Simulation summary

interstitial C at the asymmetric 33.6° grain boundary (-2 -13 5)/(-3 -3 2) (Σ33) in bcc Mo, site ranked 64 of 76 from the most stable by a learned potential, 0.72 solute atoms per nm²; PBEsol + Landauer transport (remark: the same calculation in r2SCAN missed its lab check on pure metals' clean boundaries); segregation-induced change in GB specific resistance: 0.072 fΩ m²; ASR (area-specific resistance): 0.885 fΩ m²; ⟨R⟩ for electrons impinging from the (-2 -13 5) grain: 53.0 %; ⟨R⟩ for electrons impinging from the (-3 -3 2) grain: 52.2 %; conductance per area from the Landauer formula: 0.5947 ×10¹⁵ S/m²